We ran PBE0 on SiGe3 (P-4m2) (remark: doubtful: it includes the strain energy of another functional's geometry) and found that its energy of mixing from Si and Ge in the Fd-3m structure is 9.411 meV/atom.